First-principles data

Nb2RePtB5 [P-3m1] by r2SCAN => shear modulus 157 GPa, Young's modulus 399 GPa
Cd5(SH)2S3Br2 [P2_1/m], (001) surface by HSE06, as a correction to r2SCAN+rVV10 => ionisation energy by HSE06 at the most stable face 7.79 eV, electron affinity by HSE06 5.75 eV
Ni3CuO [Pm-3m] by r2SCAN (remark: with most of the surface rearranged) => elongation of the equilibrium shape 1, flatness of the equilibrium shape 1, mean surface energy of the equilibrium shape 1.21 J/m², formation energy of a 5 nm particle -0.054 eV per atom
AgCuSb2S4 [C2/c] by r2SCAN+D4 => volume 22.6 Å³ per atom
chalcopyrite copper gallium sulfide [I-42d] by r2SCAN => formation energy -0.71 eV per atom
Pd3Ga7 [Im-3m] by r2SCAN => density 7.92 g/cm³, energy above competing phases -14 meV/atom, cohesive energy 3.64 eV/atom, states at Fermi level 0.20 per eV per atom
LiNiSb [F-43m] by r2SCAN+rVV10 => volume 16.6 Å³ per atom
ReCoNi12Zn2 [P4/mmm] by r2SCAN => volume 11.0 Å³ per atom